Computed values

Q: What does PBEsol+DMFT give for Cr₆ZrP₄ (P-6m2)?
A: The largest persistent d-electron local moment in the paramagnet is 0.782 μB and the largest unscreened (instantaneous) d-shell local moment is 2.099 μB.

Task: estimate the PET-MAD-S 1.6 (machine-learned potential) result for SnPd₂Ag₃ (C2).
Answer: average volume per atom 17.2 A^3/atom

Q: What does DFT (PBEsol) give for a neutral H interstitial in CoRu₃Sc₄ (I4/mmm) (32-atom supercell)?
A: The electronic DOS in a window of about ±0.4 eV centered on the Fermi energy is 0.803 states/eV per atom.

Task: estimate the PET-MAD-S 1.6 (machine-learned potential) result for the (100) surface plane of BiYLa (P4/nmm) (11.5-Å-thick slab).
Answer: surface energy σ 0.97 J m-2

Task: estimate the HISS+SOC result for the (100) surface plane of KGeNO (Pca2₁) (14.4-Å-thick slab).
Answer: electron affinity (EA) 1.55 eV

Task: estimate the rev-vdW-DF2 result for a two-dimensional crystal of PtHf₃S₄Te₄ (P2/m) (2 layers thick).
Answer: work function Φ 5.09 eV

Task: estimate the hybrid DFT (HSE06) result for the (010) surface plane of WHf₃C₄ (C2/m) (4.8-Å-thick slab).
Answer: work function Φ 3.67 eV

Task: estimate the HSE06+D3(BJ) result for a two-dimensional crystal of silver(I) tricyanomethanide (Ima2) (1-layer).
Answer: electron effective mass m* 2.50 m_e

Task: estimate the DFT (LDA) result for Pb₆S₂Se₃Te (P-1).
Answer: theoretical energy gap between occupied and unoccupied states 0.198 eV

Q: What does DFT (PBEsol) give for the (100) surface plane of Sn₃PdBa (I4mm) (7.3-Å-thick slab)?
A: The electronic DOS in a window of about ±0.2 eV centered on the Fermi energy is 0.509 states/eV per atom.

Task: estimate the DFT (PBEsol) result for Sr₆SeTe₅ (C2/m).
Answer: v_t (polycrystal) 2.154 km/s and θ_D^el 217.6 K

Task: estimate the optB88-vdW result for CaMg2Zn9 (C2/m).
Answer: electronic DOS in a window of about ±0.4 eV centered on the Fermi energy 0.286 states/eV per atom

Q: What does DFT (r2SCAN) give for Ca3NbVO8 (Cm)?
A: The directionally averaged hole effective mass (harmonic mean) is 2.537 m_e.

Task: estimate the DFT (PBEsol) result for the (100) surface plane of TeSO₄ (Ima2) (9.9-Å-thick slab).
Answer: E_vac − E_VBM 6.29 eV

Q: What does DFT (PBEsol) give for Sn substituting for Al (site 1 of 3) in Al₃Ga₄InAs₈ (Pm) (1 out of 6) (remark: doubtful)?
A: The ΔE_sub is 1.40 eV.

Q: What does hybrid DFT (HSE06) give for Hg₃SeTe₂ (P3m1)?
A: The theoretical energy gap between occupied and unoccupied states is 0.075 eV.

Task: estimate the DFT (r2SCAN) result for the (010) surface plane of SnNiAuIn (C2/m) (6.2-Å-thick slab).
Answer: electronic DOS in a window of about ±0.2 eV centered on the Fermi energy 0.486 states/eV per atom

Task: estimate the DFT (r2SCAN) result for AlTi₄C₂S (P-6m2).
Answer: lattice parameter along the a axis 3.129 Å, c lattice constant 12.45 Å, ρ_calc 4.319 g cm⁻³, average nearest-neighbor distance 2.268 Å and smallest interatomic separation 2.122 Å

Q: What does DFT (r2SCAN) give for NbTi₂Zr₃N₆ (P3m1)?
A: The formation energy is -1.77 eV/atom.

Task: estimate the hybrid DFT (HSE06) result for the (11-20) surface plane of SnPb₃O₆ (R-3) (5.9-Å-thick slab).
Answer: electron affinity (EA) 3.31 eV

Task: estimate the r2SCAN+D3(BJ) result for the (010) surface of MgHg2Se3 (Imm2) (12.9 Å film).
Answer: E_vac − E_VBM 6.02 eV

Q: What does optB88-vdW give for NaLi5O6 (R32)?
A: The formation energy is -1.55 eV/atom.

Task: estimate the DFT (LDA) result for a (100) film of CaScTaIr2 (about 9 Å thick, with Cu for the outermost Ir).
Answer: net magnetization 0.00 μB/atom

Task: estimate the PET-OMat-S (machine-learned potential) result for PdRuCr₅Nb (Pmm2).
Answer: formation energy 0.16 eV/atom

Q: What does DFT (PBEsol) give for the (11-20) surface plane of Al₄CdSb₄S (R3m) (6.5-Å-thick slab)?
A: The surface energy σ is 0.59 J m-2.

Q: What does hybrid DFT (HSE06) give for the (100) surface plane of SnGe₃ (P2/m) (H-capped slab of thickness 6.8 Å) (remark: doubtful: this k-mesh is coarse for a metal)?
A: The electron affinity (EA) is 4.05 eV.

Q: What does DFT (r2SCAN) give for MoCu2Ru2Ni3 (Pmm2)?
A: The avg. distance from Cu to its 12 NNs is 2.587 Å.

Q: What does DFT (PBEsol) give for Au₂InSb (Cm)?
A: The average volume per atom is 22.7 A^3/atom.

Task: estimate the HISS result for the (111) surface plane of MnRb₂I₆ (Fm-3m) (12.8-Å-thick slab).
Answer: electron affinity (EA) 6.09 eV

Q: What does DFT (PBEsol) give for Bi₂AuY (P4/mmm)?
A: The electronic DOS in a window of about ±0.4 eV centered on the Fermi energy is 0.476 states/eV per atom.

Q: What does DFT (r2SCAN) give for a neutral vacant Ni site in NiRh₅Mg₂B₂ (P4/mbm) (40-atom supercell) (remark: doubtful)?
A: The total spin moment per cell is 3.853 μB.

Task: estimate the DFT (r2SCAN) result for the (10-10) surface of TaV2 (P63/mmc) (8.7 Å film).
Answer: surface energy σ 2.97 J m-2